First-principles data

With HSE06, we obtain for Tl3PS4 (P-1) a calculated electronic band gap of 2.69 eV. In experiments on Tl3PS4 (Pnma), the band gap is 2.0 eV (from S K emission and absorption edges, error 0.2 eV, X-ray emission and absorption).
Calculations on Ba2NbO6Tl (Fm-3m, No. 225) with HSE06 with spin-orbit coupling yield a calculated electronic band gap of 3.78 eV.